Simulation summary

Vanadium on the W site in MgWRh6 in No. 123 (1 in every 4 substituted) was studied in PET-OMat-S (machine-learned potential), where its substitution energy equals -0.1 eV.

Within GGA-PBEsol, the Ti_{Hf} defect (8-fold site) in Hf5Ir3 in No. 193 (1 in every 20 substituted) is found to have a substitution energy of -0.2 eV.

Within SOGGA11, Se substituting for Sb (site 3 of 3) in InGa4As2Sb3 in R3m (1 in 9) (remark: doubtful: it includes the strain energy of another functional's geometry) is found to have a substitution energy of 0.0 eV.

The Zn_{Li} defect in LiCdPSe4 in No. 82 (1 in every 5 substituted) was studied in PET-MAD-S 1.6 (machine-learned potential), where its substitution energy equals 1.3 eV.

Pd substituting for Fe in D019 Fe3Ga in P63/mmc (1 in 18) was studied in r²SCAN, where its substitution energy equals -0.4 eV.

The As_{P} defect in lacroixite (NaAlPO4F) (1 in every 4 substituted) was studied in r2SCAN+rVV10, where its substitution energy equals 4.0 eV.

The Co_{Ru} defect in YRuP in No. 189 (1 in every 9 substituted) was studied in MACE-MPA-0 (machine-learned potential), where its substitution energy equals 0.4 eV.

Re substituting for Cu in Cu3Sn in P63/mmc (1 in 18) was studied in TM (remark: doubtful: it includes the strain energy of another functional's geometry), where its substitution energy equals 1.8 eV.

Within GGA-PBEsol, Mn substituting for As (4-fold site) in Cd2GeAs4 in Pnma (1 in 16) (remark: doubtful) is found to have a substitution energy of 2.3 eV.

Within LDA, the Ag_{Hg} defect (next to 1 Cl and 1 P) in Hg2PCl2 in No. 12 (1 in every 12 substituted) (remark: doubtful: it includes the strain energy of another functional's geometry) is found to have a substitution energy of 1.1 eV.

The Ag_{In} defect in wurtzite InAs in No. 186 (1 in every 18 substituted) was studied in GGA-PBEsol (remark: doubtful), where its substitution energy equals 1.8 eV.

Pt substituting for Pd in La2Pd2Pb in P4/mbm (1 in 12) was studied in PET-OMat-S (machine-learned potential), where its substitution energy equals -0.6 eV.

The Cu_{Mg} defect (site 1 of 2) in Mg3HfZr12 in No. 123 (1 in every 6 substituted) was studied in GGA-PBEsol, where its substitution energy equals 0.2 eV.

The Sr_{Rb} defect in RbCN5O2 in No. 1 (1 in every 4 substituted) was studied in r2SCAN+D3(BJ)-ATM (remark: doubtful: it includes the strain energy of another functional's geometry), where its substitution energy equals -2.1 eV.

Within r2SCAN+rVV10, the Co_{Pt} defect in PtPdCuSn in No. 119 (1 in every 8 substituted) (remark: doubtful: it includes the strain energy of another functional's geometry) is found to have a substitution energy of 1.3 eV.

Li substituting for Zn (site 2 of 3) in Ba2Zn4In3Sn in P-4m2 (1 in 16) was studied in r2SCAN+SOC, where its substitution energy equals -0.1 eV.

The C_{P} defect (site 3 of 5) in Mo8P5 in No. 6 (1 in every 10 substituted) was studied in HSE06 (remark: doubtful: it includes the strain energy of another functional's geometry), where its substitution energy equals 2.2 eV.

Within r²SCAN, Br substituting for Cu in CuBC4N4 in P-43m (1 in 4) is found to have a substitution energy of 3.2 eV.

Within MACE-MPA-0 (machine-learned potential), Sb substituting for P in Y8As4P3S in R-3m (1 in 6) is found to have a substitution energy of 1.4 eV.

The Cd_{Mg} defect (site 2 of 2) in Mg2ZrFeRh4 in No. 123 (1 in every 8 substituted) was studied in MACE-MPA-0 (machine-learned potential), where its substitution energy equals 0.7 eV.

Zr substituting for Ca in Ca4AlSn3 in C2/c (1 in 16) was studied in GGA-PBEsol, where its substitution energy equals 1.3 eV.

Within GGA-PBEsol, the Ag_{Sn} defect in ilmenite-type ZnSnO3 in No. 148 (1 in every 8 substituted) is found to have a substitution energy of 6.1 eV.

The Ga_{Sn} defect in ZrTi2SnS8 in No. 10 (1 in every 4 substituted) was studied in r2SCAN+D3(BJ)+SOC (remark: doubtful: it includes the strain energy of another functional's geometry), where its substitution energy equals 0.3 eV.

The Pd_{Au} defect (next to 8 Au and 4 Cu) in Au4Cu in No. 139 (1 in every 20 substituted) was studied in HSE06 (remark: doubtful: it includes the strain energy of another functional's geometry), where its substitution energy equals -0.5 eV.